RuCuO4 [Pnc2], Ti substituting for Ru, 1 in 4 | HSE06 hybrid DFT (remark: doubtful: the cells may be in different spin or electronic states, so their differences needn't come from the stated change) | M_tot per cell: 2 Bohr magnetons
AlCrFeW [F-43m], Ge incorporated on the Al sublattice (Ge_{Al}), sublattice concentration 1/8 | r2SCAN+rVV10 (remark: doubtful: the run may have ended in a false, metastable or unconverged electronic or spin state) | M_tot per cell: 38.74 Bohr magnetons